DFT-PBEsol predicts that (100) cleavage with Si replacing Fe atoms at the fracture plane in Fe in Im-3m (3.22 Si atoms/nm² (1 per 4 primitive surface cells), charge-neutral supercell, cleaved between atomic layers 1.39 Å apart) (remark: this method missed its lab check) has an E$_{seg}$ per Si atom (bulk → relaxed cleavage surface, negative values weaken cohesion) of -0.61 eV and a relative change in relaxed W$_{sep}$ vs. the pure crystal of -5.1 %. PBEsol on rescaled r2SCAN geometries gives (100) cleavage with Si replacing Ge atoms at the fracture plane in Ge in Fd-3m (1.55 Si atoms/nm² (1 per 4 primitive surface cells), charge-neutral supercell, cleaved between atomic layers 1.42 Å apart) (remark: not checked against measurements; may be of another magnetic state; the clean faces are a reconstruction, which may need heat to form) an E$_{seg}$ per Si atom (bulk → relaxed cleavage surface, negative values weaken cohesion) of 0.21 eV, a relative change in relaxed W$_{sep}$ vs. the pure crystal of 2.8 % and a relaxed work of separation W$_{sep}$ (both surfaces combined) of 1.989 J/m². RPBE on rescaled r2SCAN geometries gives cleavage through a sheet of Si on N sites in the (10-10) plane of TaN in P-6m2 (WC-type structure, 2.95 Si per nm² or 1 per 4 primitive cells of the plane, neutral cell, cut between atomic planes 1.70 Å apart, with N outermost on one side and Ta on the other) (remark: not checked against measurements; may be of another magnetic state; the clean faces are a reconstruction, which may need heat to form) an E$_{seg}$ per Si atom (bulk → relaxed cleavage surface, negative values weaken cohesion) of -2.78 eV, a relative change in relaxed W$_{sep}$ vs. the pure crystal of -44.2 % and a relaxed work of separation W$_{sep}$ (both surfaces combined) of 1.627 J/m².